DFT results

Task: estimate the PBEsol result for antifluorite Mg2Si.
Answer: a-axis length 6.324 Å, calculated density 2.014 g cm⁻³, nearest-neighbor distance averaged over all atoms 2.738 Å and average distance from Si to its 8 nearest neighbors 2.738 Å
When it is measured, a = 6.39 Å (β, cubic, precipitate phase in Al-Mg-Si alloys) and the density is 1.94 g/cm³ (cubic, 298 K).

Q: What does r2SCAN give for PSnSr (space group No. 129)?
A: The a-axis length is 4.378 Å, the cell length c is 8.985 Å, the calculated density is 4.576 g cm⁻³ and the nearest-neighbor distance averaged over all atoms is 2.661 Å.
In the lab, it shows a = 4.345, c = 8.942 Å (NbCrN type).

Q: What does PBEsol give for antifluorite Mg2Sn (space group No. 225) (under 1 GPa)?
A: The a-axis length is 6.693 Å, the calculated density is 3.707 g cm⁻³, the nearest-neighbor distance averaged over all atoms is 2.898 Å, the distance from magnesium to the closest atom in its first coordination shell is 2.898 Å, the distance from Mg to its farthest first-shell neighbor is 2.898 Å and the dilatation ΔV/V is -2.163 %.
When Mg2Sn (Fm-3m) at ambient pressure is measured, the density is 3.592 g/cm³. When Mg2Sn (antifluorite, Fm-3m) at ambient pressure is measured, a = 6.762 Å.

Task: estimate the PBEsol result for Sc2InN3 (space group P-3m1).
Answer: a-axis length 3.222 Å, cell length c 7.779 Å, calculated density 5.860 g cm⁻³ and nearest-neighbor distance averaged over all atoms 2.250 Å